{"compound": "Ge3 N8 Si2 Zr1", "space_group": "R-3m", "system": "neutral silicon vacancy, 28-atom supercell, elemental reference states", "method": "r²SCAN", "remark": "doubtful: it includes the strain energy of another functional's geometry", "ΔEf [eV]": 10.29}